DFT results

AsBiCa4Mg2Sb2 in No. 6 | DFT (r2SCAN) | formation energy: -1.04 eV/atom
O7Ti2Tl2 in No. 12 | r2SCAN+D3(BJ)-ATM | formation energy: -2.13 eV/atom
MgSe3Te2Zn4 in No. 1 | vdW-DF3-opt2 (remark: doubtful: it includes the strain energy of another functional's geometry) | formation energy: -0.65 eV/atom
O18Se7Te in No. 146 | DFT (LDA) (remark: doubtful: it includes the strain energy of another functional's geometry) | formation energy: -0.90 eV/atom
MgPb4S4Se in No. 166 | DFT (r2SCAN) | formation energy: -0.84 eV/atom
ScMoV4 in F-43m | vdW-DF2 (remark: doubtful: it includes the strain energy of another functional's geometry) | formation energy: 0.11 eV/atom
BiBr6Fr in No. 148 | rVV10 | formation energy: -0.99 eV/atom
Cd2AgAu5 in I4/mmm | hybrid DFT (HSE06) | formation energy: -0.15 eV/atom
Co5Ru in No. 189 | DFT (r2SCAN) (remark: doubtful) | formation energy: 0.10 eV/atom
Ga2InS3Sc6 in No. 12 | MACE-MPA-0 (machine-learned potential) | formation energy: -1.18 eV/atom
BaCuLuSe3 in No. 63 | DFT (r2SCAN) | formation energy: -1.80 eV/atom
Sr2Mg2Au2Si3Ge in C2 | WC | formation energy: -0.57 eV/atom
Al2AsIn2PSb2 in No. 42 | DFT (r2SCAN) | formation energy: -0.34 eV/atom
AgAuSe6Sr2Y2 in No. 38 | DFT (r2SCAN) | formation energy: -1.73 eV/atom
Na2PbZnF6 in Fm-3m | LAK (remark: doubtful: it includes the strain energy of another functional's geometry) | formation energy: -2.67 eV/atom
MgOSc3 in No. 47 | DFT-PBEsol | formation energy: -1.26 eV/atom
stannite Ag2CdGeSe4 | r2SCAN+SOC (remark: doubtful: it includes the strain energy of another functional's geometry) | formation energy: -0.37 eV/atom
Zr2Nb2Pd in I4/mmm | PET-OMAD-S (machine-learned potential) | formation energy: -0.31 eV/atom
CuPt2W in No. 47 | DFT (r2SCAN) | formation energy: -0.19 eV/atom
Ir2Si3 in No. 164 | DFT-PBEsol | formation energy: -0.51 eV/atom
As2Ba3H3SbZn3 in No. 146 | hybrid DFT (HSE06) | formation energy: -0.81 eV/atom
Ca2AuAl7 in P4mm | hybrid DFT (HSE06) | formation energy: -0.38 eV/atom
Hf5In in No. 123 | PET-MAD-S 1.6 (machine-learned potential) | formation energy: -0.01 eV/atom
H4K3Pd2Rb in No. 38 | DFT-PBEsol | formation energy: -0.23 eV/atom